amorphous SiO2 with 4.1 OH per nm², H2 adsorbed on a full inhibitor layer of butanoic acid (bound by nPrCOOH + OH* → C4H7O2* + H2O; 3.4 per nm²), 1.45 nm² cell / optB88-vdW//r2SCAN+rVV10 (remark: r2SCAN+rVV10 missed its lab check on layers' densities and losses; one patch of a glass that a learned potential made; the slab has a lower form) / non-dissociative adsorption energy (negative if bound) -0.17 eV